Computed values

With rev-vdW-DF2, we obtain for CTe<sub>2</sub> [Ibam, no. 72] (input symmetry Ibam, SG 72) a theoretical direct gap E<sub>g</sub>,dir of 0.205 eV.
With DFT-r2SCAN, we obtain for Sc2GeO5 [C2/c] (-2% uniaxial strain along [010]) a theoretical direct gap E<sub>g</sub>,dir of 5.028 eV.
With DD-RSH-CAM, we obtain for N<sub>2</sub>O [Pnma, no. 62] (pressure: 8 GPa) a theoretical direct gap E<sub>g</sub>,dir of 9.992 eV.
With revTPSS, we obtain for MgGaBSe<sub>2</sub>STe [P1, no. 1] a theoretical direct gap E<sub>g</sub>,dir of 2.286 eV.
With mBJ, we obtain for ordered SnTe<sub>0.125</sub>S<sub>0.875</sub> [Cm, no. 8] a theoretical direct gap E<sub>g</sub>,dir of 1.185 eV.
With MS-PBEl, we obtain for ordered Mo<sub>0.5</sub>W<sub>0.5</sub>N<sub>2</sub> [P-6m2, no. 187] ((11-20) in-plane biaxial strain of +3%) a theoretical direct gap E<sub>g</sub>,dir of 1.107 eV.
Calculations on C<sub>4</sub>H<sub>11</sub>NO<sub>2</sub>Te [Pmn2<sub>1</sub>, no. 31] (pressure: 3 GPa) with r2SCAN+D3(BJ) yield a theoretical direct gap E<sub>g</sub>,dir of 2.891 eV.
With DFT-HSE06, we obtain for ordered Hg<sub>0.5</sub>Zn<sub>0.5</sub>Te [P3m1, no. 156] a theoretical direct gap E<sub>g</sub>,dir of 0.897 eV.
With DFT-HSE06, we obtain for CdBi<sub>2</sub>O<sub>4</sub> [C2/m, no. 12] a theoretical direct gap E<sub>g</sub>,dir of 3.028 eV and a harmonic average of the effective mass of holes over crystal directions of 0.910 m_e.
With WC, we obtain for MgGeP2 [I-42d] (+2% biaxial strain in the (001) plane) a theoretical direct gap E<sub>g</sub>,dir of 1.160 eV. In the lab, unstrained MgGeP2 (sphalerite, F-43m) shows a band gap of 2.0 eV.
With evGW0@PBEsol, we obtain for RbPbBi [P6<sub>3</sub>mc, no. 186] a theoretical direct gap E<sub>g</sub>,dir of 0.484 eV.
With DFT-PBEsol, we obtain for Na<sub>2</sub>ZnF<sub>4</sub> [I4/mmm, no. 139] a theoretical direct gap E<sub>g</sub>,dir of 5.186 eV.
With DFT-HSE06, we obtain for CaAl<sub>2</sub>Sb<sub>2</sub> [R-3m, no. 166] a theoretical direct gap E<sub>g</sub>,dir of 1.196 eV.
Calculations on CClN [I4mm, no. 107] (pressure: 1.5 GPa) with r2SCANh yield a theoretical direct gap E<sub>g</sub>,dir of 6.337 eV.
Calculations on Sb<sub>2</sub>AsS<sub>2</sub> [C2/m, no. 12] with HSE06+D3 yield a theoretical direct gap E<sub>g</sub>,dir of 0.824 eV.
With DFT-HSE06, we obtain for SnSi4O9 [C2] (at 1.5 GPa) a theoretical direct gap E<sub>g</sub>,dir of 4.537 eV.